rhombohedral ZnSe (zinc(II) selenide) (space group R3̄m)
functional: MVS
electron effective mass: 0.26 m₀
experiment: ZnSe (F-43m): electron mass = 0.147 m_e (single crystal, polaron mass, two-photon magnetoabsorption)

orthorhombic Cl1 Mn1 O3 (space group Cmc2₁)
functional: rVV10
V/N: 16.7 Å3/atom

cubic Ir1 Mn1 Ru1 Ti1 (space group F4̄3m)
functional: HSE06
density of states N(E) averaged over approximately EF ± 0.4 eV: 0.495 states/eV per atom
DOS spin polarization near EF: 64.43 %
highest spin moment of any atom: 4.131 Bohr magnetons

CH4N2Se (space group Pmc21), +5.4% shear strain between [100] and [001]
functional: HISS
calculated smallest direct gap: 4.484 eV
hole effective mass (harmonic mean over directions): 1.113 m₀

cubic K₂GeF₆ (potassium fluorogermanate) (space group Fm3̄m)
functional: PBEsol
enthalpy of formation: -2.78 eV per atom
experiment: K2GeF6 (P-3m1): formation enthalpy = -2603 kJ/mol (298 K)

monoclinic Ca2 Co2 N3 (space group C2/m)
functional: PBEsol
remark: doubtful
density of states N(E) averaged over approximately EF ± 0.2 eV: 0.670 states/eV per atom
DOS spin polarization near EF: -16.79 %
highest spin moment of any atom: 0.435 Bohr magnetons

triclinic Mg2 Mn1 N3 (space group P1̄), -1% uniaxial strain parallel to [001]
functional: PBEsol
V/N: 11.6 Å3/atom

trigonal Ag2 Cu3 Ru1 (space group P3m1)
functional: MACE-MPA-0 (machine-learned potential)
V/N: 14.4 Å3/atom